DFT results

[r²SCAN+rVV10] Pb2Ti3O8 (31-1) surface (C2/m), O-terminated, with O and Ti beneath, from the bulk band edges: valence band maximum below the vacuum level = 5.73 eV
[HSE] CaFe2O4-type SrY2O4 (001) surface, O-terminated, with O and Sr beneath, from the bulk band edges: valence band maximum below the vacuum level = 6.31 eV
[r²SCAN] Mg6TiO8 (100) surface (Fm-3m), O-terminated, with Mg4O2 beneath, from the bulk band edges: valence band maximum below the vacuum level = 5.83 eV
[HSE] Mg2TeSe (I-42d), (001) surface, ending in half a plane of Mg over TeSe, from the bulk band edges: valence band maximum below the vacuum level = 6.89 eV